First-principles data

When the complex formed by a titanium-on-hafnium substitution and the hydrogen interstitial in HfZrO<sub>4</sub> (Pc) (polar orthorhombic phase, Hf and Zr in alternate (001) planes, charge 0, spin 1/2, about C1 symmetry, nucleus: Ti with 7 O at 2.08 to 2.36 Å and 1 H at 2.30 Å, part of the defect and with the most spin) is calculated with PBEsol on HSE06 geometries (remark: not checked against measurements), the quadrupole coupling eQVzz/h of ⁴⁷Ti is 49.6 MHz.
When the elementary step CoH(PF<sub>3</sub>)* → CoH* + PF<sub>3</sub>* on CoSi<sub>2</sub>(110) with mixed Co/Si termination is calculated with rev-vdW-DF2 (remark: this method missed its lab check), the activation barrier from the adsorbed reactant is 0.40 eV.
We ran TASK on an As vacancy complexed with 2 H near the Al<sub>2</sub>O<sub>3</sub>/As-terminated GaAs(001) heterointerface (0.7 Å into the GaAs from its upper (001) interface with Al<sub>2</sub>O<sub>3</sub>, arsenic-terminated (interface 1)) (remark: one site in one model; one charge is only metastable; the same calculation in HSE06 missed its lab check) and found that its transition level above valence band of GaAs (0/-1) is -0.15 eV.
We ran DFT (r2SCAN) on an O atom (bonded to 3 Ga; 2.65 Å from the defect) at an O vacancy holding two H (charge 0; as two H on metals; the missing O was bonded to 3 Ga; nearest metals Ga at 1.9 Å, Ga at 1.9 Å, Ga at 2.1 Å, Ga at 3.1 Å and Ga at 3.6 Å) in non-crystalline In-Ga oxide of metal composition In:Ga = 1:5 (remark: such values missed their lab check; a learned potential made the glass) and found that its quadrupole coupling C_Q of ¹⁷O is 5.55 MHz and its field-gradient asymmetry η is 0.28.
We ran RPBE//rev-vdW-DF2 on CH<sub>3</sub>OH* → CH<sub>3</sub>O* + H* on Mo(110) precovered with 4.5 N(CH<sub>3</sub>)<sub>2</sub>/nm² (cell cross-section 1.12 nm^2) (remark: the layer rearranges into a higher form than its reference, and a lower one may exist) and found that its reverse activation barrier from the separately adsorbed products is 1.74 eV.
We ran r²SCAN+rVV10 on MeOH adsorbed on bare Ag(111) (coverage 0.87 per nm², intact) and found that its net Bader charge on the adsorbate is -0.01 e and its work function change on adsorption is -0.48 eV.
When the etch step (*O)3Si(OH) + HF(g) + HF(g) → (*O)2SiF(OH) + *OH + HF(g) (HF breaking the Si-O back bond, with a second HF as the proton's relay) on α-quartz SiO2(10-10) with 7.6 vicinal silanols per nm² (1.31 nm² cell) is calculated with r²SCAN+rVV10, the calculated gap of the thin slab with its surface states (before the step) is 6.44 eV and the calculated gap of the thin slab with its surface states (after the step, with any gaseous product gone) is 6.39 eV.
We ran RPBE//rev-vdW-DF2 on the reaction Ti(cyclo[CCHCHCHCH])(CH3)2(Cp)* → Ti(CH3)2(Cp)* + cyclo[CCHCHCHCH]* on Si/Ti-terminated C54-TiSi2(131) (axes a < b < c) (remark: an adsorbate's ring lies on the surface, and has nearly left its metal) and found that its activation barrier from the adsorbed reactant is 1.02 eV.
We ran ωB97M-V//r²SCAN+rVV10 on the etch step F2(g) → 2 F (together on a further Si), with the surface's Ge-Si and Si-F parted, and Ge-F formed (the first reaction of F2 near the Ge-Si back bond of (*Si)GeF3; once the site has reacted with 2 F2) on Si<sub>0.5</sub>Ge<sub>0.5</sub>(100) 2×1 with a single F bonded to each dimer atom (near the site: one Si atom starts bonded to Si at 2.35, Si at 2.37, Si at 2.37, Ge at 2.38 Å, 1.22 nm² cell) (remark: not checked against measurements; one random arrangement of the alloy) and found that its adsorption energy before reaction (negative if bound) is -0.13 eV and its reaction energy (from the separated reactants to the product) is -7.00 eV.
We ran HSE06 ΔSCF on r²SCAN geometries on an In atom (with a share of the trapped electrons; neighbours O at 2.06, 2.13, 2.16 and 2.21 Å; nearest metal In at 3.02 Å; 2.19 Å from the defect) at an O vacancy (charge 0; the missing O was bonded to 3 In; nearest metals In at 1.8 Å, In at 1.9 Å, In at 2.2 Å, Zn at 3.4 Å and Zn at 3.5 Å) in amorphous In-Zn oxide (In:Zn = 5:1) (remark: not checked against measurements; a learned potential made the glass; it may ionize in a larger cell; includes a lasting rearrangement of the glass) and found that its core-level In 3d binding-energy shift (relative to its element's mean in the defect-free film) is 0.21 eV.
We ran LAK on r²SCAN geometries on an O atom (bonded to 1 In and 3 Zn; 2.95 Å from the defect) at an O vacancy holding one H (charge -1; as H on metal; the missing O was bonded to 1 In and 2 Zn; nearest metals Zn at 1.7 Å, Zn at 1.9 Å, In at 2.1 Å, Zn at 3.3 Å and Zn at 3.5 Å) in non-crystalline In-Zn oxide of metal composition In:Zn = 1:1 (remark: such values missed their lab check; a learned potential made the glass; it may ionize in a larger cell; metals trap two of the electrons, and in HSE06 such forms are almost never as stable as charge +1) and found that its quadrupole coupling C_Q of ¹⁷O is -2.04 MHz.
We ran r²SCAN on r²SCAN+rVV10 geometries on a surface Ge atom (bonded to 4 Ge, and to W of the adsorbate; 1.9 Å below the adsorbate-free surface's top heavy atom) beside the adsorbed product of the step WF5* → WF4* + F* (earlier: WF6 dissociates at its bond to F) on clean (100) surface of germanium with p(2×2) ordering of buckled dimers (at a coverage of 0.78/nm²) (remark: the product may have lower forms; less sure, as electrons probably drifted into a level that the hole pulls down) and found that its Bader charge of Ge (with the core hole, counting its charge) is -0.50 e.
When solid FeTi2(OiPr)9Cl (molecular crystal in P-1 with Z = 2 in the primitive cell, ordered approximant of a disordered structure) is calculated with r²SCAN+rVV10//rev-vdW-DF2 (remark: the same calculation in rev-vdW-DF2 missed its lab check on differences between like compounds), the static sublimation energy (no vibrations) is 178.0 kJ/mol and the sublimation enthalpy at 298 K (estimated as the static energy minus 2RT) is 173.0 kJ/mol.
When (CH<sub>3</sub>)<sub>3</sub>CNH<sub>2</sub>* → CH<sub>3</sub>C(CH<sub>2</sub>)(CH<sub>3</sub>)NH<sub>2</sub>* + H* on Ru(0001) at an hfac precoverage of 1.3 nm⁻² (1.59 nm² cell, hfac: hexafluoroacetylacetonate) is calculated with harmonic transition-state theory on optB88-vdW//rev-vdW-DF2 (remark: the same calculation in rev-vdW-DF2 missed its lab check on clean surfaces' barriers; may be too fast, as any rise to the separated fragments isn't counted), the log10 of the forward rate constant in s⁻¹ (200 °C) is 7.5, the log10 of the forward rate constant in s⁻¹ (300 °C) is 8.4 and the log10 of the forward rate constant in s⁻¹ (400 °C) is 9.1.
We ran r²SCAN+rVV10 on cubic zinc-blende GaN with 12.5% of the cations substituted by Sr and 12.5% by Hf (unstressed, disorder represented by a single Ga<sub>36</sub>Sr<sub>6</sub>Hf<sub>6</sub>N<sub>48</sub> quasirandom cell) (remark: not checked against measurements; sensitive to the k-mesh or electronic state) and found that its energy relative to the wurtzite phase is 40.3 meV per formula unit.
We ran rev-vdW-DF2 on the band of the antisymmetric Si-N stretch of N bonded to Hf and two Si (one mode per cell) at the reacting site after the step N-HfCl2(NH2)* + NH3 → N-HfCl(NH2)2* + HCl (earlier: HfCl4 binds at N-H and loses Cl as HCl, then NH3 replaces the grafted group's Cl with NH2, releasing HCl) on β-Si<sub>3</sub>N<sub>4</sub>(0001) with 6.0 NH<sub>2</sub>/nm² and 6.0 NH/nm² (supercell cross-section 1.5 nm²) (remark: the product may have lower forms) and found that its mean length of the stretching bonds is 1.699 Å.
We ran r²SCAN+rVV10 on acetylacetone (enol) adsorbed on fluorinated α-Al2O3(0001), with 5.1 terminal F and 5.1 bridging F per nm² (coverage 0.73 per nm², intact) (remark: a bond of the surface opens) and found that its net Bader charge on the adsorbate is 0.05 e and its vacuum level shift on adsorption is -2.28 eV.
When an O atom (neighbours Ga at 1.91 Å (which has 5 O), Ga at 1.93 Å (5 O), Ga at 1.94 Å (5 O)) in am-Ga<sub>2</sub>O<sub>3</sub> (melt-quench model no. 5, without defects, 1 eV smearing, energy calibration from the experimental ZnO peak position) is calculated with LAK with a full core hole on r²SCAN geometries (remark: not checked against measurements; a learned potential made the glass), the peak cross-section of the O K-edge absorption (1st of 4 peaks) is 1.10 Mb, the peak cross-section of the O K-edge absorption (2nd of 4 peaks) is 0.63 Mb, the peak cross-section of the O K-edge absorption (3rd of 4 peaks) is 0.50 Mb and the peak cross-section of the O K-edge absorption (4th of 4 peaks) is 0.49 Mb.
We ran HSE06 on r²SCAN geometries on an O atom (bonded to 2 Ga and 1 Zn; 2.63 Å from the defect) at an O vacancy holding one H (charge -1; as H on metal; the missing O was bonded to 3 Ga; nearest metals Ga at 1.5 Å, Ga at 1.7 Å, Ga at 2.1 Å, Zn at 3.6 Å and Ga at 3.6 Å) in non-crystalline Ga-Zn oxide of metal composition Ga:Zn = 2:1 (remark: such values missed their lab check; a learned potential made the glass; metals trap two of the electrons) and found that its quadrupole coupling C_Q of ¹⁷O is 6.69 MHz.
When the reaction H2O2* → OOH* + H* on Rh(111) precovered with 6.0 Cl per nm² (1.01 nm² cell) is calculated with harmonic transition-state theory on RPBE//rev-vdW-DF2 (remark: any barrier to entering the layer is left out), the log10 of the reaction probability per collision from the gas (300 °C, if the layer doesn't block it) is -9.6.
We ran hybrid DFT (HSE06) on the complex formed by silicon on the hafnium site and silicon on the hafnium site in hafnon (HfSiO<sub>4</sub>) (charge +2, spin 1, about C1 symmetry, nucleus: Si with 4 O at 1.60 to 1.71 Å, part of the defect, 7.06 Å from the atom with the most spin) (remark: the isotropic part lacks core polarization) and found that its isotropic ²⁹Si hyperfine coupling a is 0.00 MHz and its axial ²⁹Si hyperfine coupling b (A∥ = a + 2b) is -0.05 MHz.
We ran r²SCAN on HSE06 geometries on the complex formed by a nitrogen-on-oxygen substitution and a silicon-on-lanthanum substitution in hexagonal La<sub>2</sub>O<sub>3</sub> (charge +1, spin 1/2, on the O site with 6 La at a mean 2.73 Å, about Cs symmetry, nucleus: O with 4 La at 2.35 to 2.49 Å, 4.73 Å from the atom with the most spin) (remark: this charge is never the stable one; in a test radical the isotropic part was over 25% off the all-electron value) and found that its isotropic ¹⁷O hyperfine coupling a is -10.5 MHz and its axial ¹⁷O hyperfine coupling b (A∥ = a + 2b) is -3.68 MHz.
When the O atom (of those within 4 Å) whose 1s level changes most at an O vacancy (charge +2) in amorphous In-Ga-Zn-O (In:Ga:Zn = 2:1:3) is calculated with LAK on r²SCAN geometries (remark: such values missed their lab check; a learned potential made the glass; some sites include a lasting rearrangement of the glass), the size of the quadrupole coupling C_Q of ¹⁷O (mean over the 7 sites where it's bonded to 1 In and 3 Zn) is 2.20 MHz.
When gaseous Ga(O2CH) (name: (formato)gallium) is calculated with G0W0@ωB97X-D3(BJ)//ωB97X-D3(BJ) (remark: not checked against measurements), the binding energy of occupied level 8 (counted from the highest, with levels of like energy grouped) is 26.7 eV, the binding energy of occupied level 9 (counted from the highest, with levels of like energy grouped) is 30.4 eV and the binding energy of occupied level 10 (counted from the highest, with levels of like energy grouped) is 33.5 eV.
When the oxidative addition [Rh(Me-amd)(CO)<sub>2</sub>] + H<sub>2</sub>S → [RhH(Me-amd)(SH)(CO)<sub>2</sub>] in the gas phase (Me-amd: N,N'-dimethylacetamidinate) is calculated with transition-state theory with Eckart tunneling on PBE0-D3(BJ)//ωB97X-D3(BJ) (remark: the same calculation in ωB97M-V missed its lab check on rates; may be far slower at low pressure), the log10 of the rate constant in cm³ molecule⁻¹ s⁻¹ (100 °C, high-pressure limit) is -22.5, the log10 of the rate constant in cm³ molecule⁻¹ s⁻¹ (200 °C, high-pressure limit) is -20.6, the log10 of the rate constant in cm³ molecule⁻¹ s⁻¹ (300 °C, high-pressure limit) is -19.4 and the log10 of the rate constant in cm³ molecule⁻¹ s⁻¹ (400 °C, high-pressure limit) is -18.4.
We ran hybrid DFT (HSE06) on the complex formed by a titanium-on-zirconium substitution and an yttrium-on-zirconium substitution in monoclinic ZrO<sub>2</sub> (P2<sub>1</sub>/c) (charge 0, spin 1/2, about C1 symmetry, nucleus: Ti with 6 O at 1.85 to 2.14 Å, part of the defect, 2.85 Å from the atom with the most spin) (remark: transition-metal guests' couplings missed their lab check; a lower, rearranged state exists) and found that its principal ⁴⁷Ti hyperfine value (smallest in size) is 0.98 MHz, its principal ⁴⁷Ti hyperfine value (middle in size) is 1.06 MHz, its principal ⁴⁷Ti hyperfine value (largest in size) is 1.22 MHz and its core-polarization part of the isotropic ⁴⁷Ti hyperfine coupling is -0.98 MHz.
When an O atom (bonded to 3 Hf at 2.07 to 2.13 Å; 2.3 Å from the defect's centre; 3.7 Å into the monoclinic HfO2(010) from the electrode's outer plane) at an O vacancy (1.7 Å into the monoclinic HfO2(010) from the electrode's outer plane) in a stack of (010)-oriented monoclinic HfO<sub>2</sub> between (110)-oriented molybdenum electrodes with an additional 5.6 oxygen atoms per square nanometre is calculated with r²SCAN ΔSCF (remark: atoms' shifts narrowly missed their lab check; one small model of the interface; the shift's zero is unsure by a few tenths of an eV), the core-level O 1s binding-energy shift (relative to the mean line 3 to 5.5 Å from the metal in the monoclinic HfO2(010) without the defect) is -0.14 eV.
When the reaction Ba(OCH3)2* → Ba vacancy + Ba(OCH3)2(g) at a top Ba atom (originally bonded to 7 F) on (111) surface of BaF<sub>2</sub> (1.48 nm^2 surface supercell) is calculated with rev-vdW-DF2//r²SCAN+rVV10 (remark: not checked against measurements), the desorption energy of the etch product is 5.25 eV.
We ran harmonic transition-state theory on optB88-vdW//rev-vdW-DF2 on the decomposition AlH(CH<sub>3</sub>)* → AlH* + CH<sub>3</sub>* on θ-CuAl<sub>2</sub>(101) with Al/Cu termination (remark: the same calculation in rev-vdW-DF2 missed its lab check on barriers) and found that its log10 of the forward rate constant in s⁻¹ (200 °C) is 4.4, its log10 of the forward rate constant in s⁻¹ (300 °C) is 5.8, its log10 of the forward rate constant in s⁻¹ (400 °C) is 6.8 and its log10 of the backward rate constant in s⁻¹ (300 °C, per site at unit coverages) is 8.1.
We ran r²SCAN+rVV10//rev-vdW-DF2 on the reaction 13 ZrSi2(s) + Zr(CH3)2Cp2(g) → 14 ZrSi(s) + 12 SiC(s) + 8 H2(g) (remark: this method missed its lab check, putting depositions too far uphill) and found that its electronic reaction energy is -7.31 eV, its reaction free energy with each gas at 1 bar (200 °C) is -11.67 eV, its reaction free energy with each gas at 1 bar (300 °C) is -12.25 eV and its reaction free energy with each gas at 1 bar (400 °C) is -12.83 eV.
When a surface Ni atom (bonded to 6 Si, and to W of the adsorbate; 1.3 Å below the adsorbate-free surface's top heavy atom) beside intact adsorbed WCl5 on bare NiSi(010), in the setting Pnma, whose b is the shortest axis (coverage 0.89 per nm²) is calculated with RPBE ΔSCF on r²SCAN+rVV10 geometries (remark: its lab check passed, but had no case like this; the thin slab distorts; the surface is metastable, as it has a lower form; at best metastable, as a reacted form is lower), the core-level Ni 2p3/2 binding-energy shift (relative to the substrate's own line) is -0.40 eV.
We ran HSE06 on r²SCAN geometries on an In atom (bonded to 6 O; 2.82 Å from the defect) at interstitial H (charge -1; as a hydroxyl; nearest metals Zn at 2.1 Å, Zn at 2.4 Å, In at 2.7 Å, In at 2.8 Å and In at 2.9 Å) in amorphous In-Zn oxide (In:Zn = 2:1) (remark: such values missed their lab check, which had only other elements; a learned potential made the glass; it may ionize in a larger cell; metals trap two of the electrons, and in HSE06 such forms are almost never as stable as charge +1; the sign means little, as η is near 1) and found that its quadrupole coupling C_Q of ¹¹⁵In is -199 MHz.